Calculated properties

wurtzite Ga0.75Sc0.25N containing 4.17 at.% boron relative to total cations (stress-free, one quasi-random Ga34Sc12B2N48 cell) was studied in DFT (PBEsol) (remark: the same calculation in r2SCAN+rVV10 missed its lab check), where its ε∞ (E ⊥ c) equals 6.20 and its high-frequency dielectric constant parallel to the c axis equals 6.43.
Within HSE06 hybrid DFT, Nb on S's site in free-standing monolayer 2H-MoS2 (remark: such sites, shapes and spins missed their lab check) is found to have a N_↑ − N_↓ (q = +1) of 0.0 μB, a minimum Nb–Mo distance for defect charge +1 of 2.55 Å, a net atomic charge of Nb from Bader analysis, charge state +1 of 1.07 e, a N_↑ − N_↓ (q = 0) of 1 μB, a minimum Nb–Mo distance for defect charge 0 of 2.62 Å and a net atomic charge of Nb from Bader analysis, charge state 0 of 0.99 e.
Within transition-state theory on optB88-vdW//r2SCAN+rVV10, Hf(NO3)4 adsorbed on a full inhibitor layer of acetylacetone (enol) (bound by Hacac → C5H7O2* + ½ H2; 2.7 per nm²) on clean Cu(111) (1.48 nm² cell) (remark: not checked against measurements; the inhibitors move aside, over an unknown barrier; with estimated vibrations) is found to have a molecular desorption activation energy from the local Arrhenius slope at 250 °C of 1.56 eV, a base-10 logarithm of the rate constant for desorption of the intact molecule in s⁻¹ at 150 °C of -0.9, a base-10 logarithm of the rate constant for desorption of the intact molecule in s⁻¹ at 250 °C of 2.7 and a base-10 logarithm of the rate constant for desorption of the intact molecule in s⁻¹ at 350 °C of 5.1.
Within HISS, interstitial O in amorphous In-Ga-O with an In/Ga atomic ratio of 1/5 (at a site where it rests at charge 0 as a peroxide ion, with O bonded to Ga at 1.97 Å, Ga at 2.01 Å, and O bonded to Ga at 1.95 Å, In at 2.23 Å) (remark: a learned potential made the glass; not checked against measurements, and a related check on crystals missed; a single hole may be bound too weakly; one site in one model) is found to have an effective U of the defect of -1.02 eV.
A Cl atom (in Cl2Mo; bonded to Mo, and to Mo of the surface) of the adsorbed product of the step MoCl3* → MoCl2* + Cl* (earlier: MoCl5 dissociates at its bond to Cl, then the fragment gives Cl to the face) on bare Mo(110) (coverage 0.89 per nm²) was studied in r2SCAN ΔSCF on r2SCAN+rVV10 geometries (remark: not checked against measurements; the product may have lower forms), where its Cl 2p3/2 BE shift (after adding the work function of the surface without adsorbates, reference: Cl attached to H in HCl vapor) equals -3.91 eV, its Cl 2p3/2 binding-energy shift excluding final-state relaxation, relative to Cl bound to H in gaseous HCl and aligned to the vacuum level by adding the adsorbate-free work function equals 0.25 eV and its final-state effect on the Cl 2p3/2 core-electron binding energy shift from Cl bonded to H in gaseous HCl, with energy scales aligned by adding the adsorbate-free surface's work function equals -4.16 eV.
Within r2SCAN+rVV10//rev-vdW-DF2, the elementary step Ta(CH3O)3(NH2)* → Ta(CH3O)3(NH)* + H* on the N-terminated (10-11) surface of ε-phase TaN (remark: this method puts whole depositions too far uphill) is found to have an energy change of the surface reaction, each species adsorbed on its own of -0.90 eV.
Within transition-state theory on r2SCAN+rVV10, the reaction Hf(NMe2)4 → C8H23HfN4* + H* (by C-H scission; Hf(NMe2)4 = tetrakis(dimethylamido)hafnium) at a full inhibitor layer of ethanol (bound by EtOH → C2H5O* + ½ H2; 4.2 per nm²) on clean Pt(111) (1.67 nm² cell, gas at 10 Pa) (remark: not checked against measurements; from a constrained structure, not a true saddle; the reference layer relaxed to a lower form; with estimated vibrations) is found to have a log10 of the reverse rate constant in s⁻¹ at 250 °C of 7.3 and a log10 of the reaction probability at 250 °C of -0.8.
the reaction AlH3(N(CH3)3)* → AlH3* + N(CH3)3* on Al/Ni-terminated NiAl(110) precovered with 22.4 Ni per nm² (0.94 nm² cell) was studied in harmonic transition-state theory on RPBE//rev-vdW-DF2 (remark: a bond is so stretched that an adsorbate may be little more than its pieces; an adsorbed state may be short-lived; it may split as it lands; the barrier may be far too high, as the path may not begin at the reactant's lowest pose; only an estimate, as no saddle converged; may be too fast, as any rise to the separated fragments isn't counted), where its log10 of the forward rate coefficient in s⁻¹ at 200 °C equals 4.2, its log10 of the forward rate coefficient in s⁻¹ at 300 °C equals 5.8 and its log10 of the forward rate coefficient in s⁻¹ at 400 °C equals 6.9.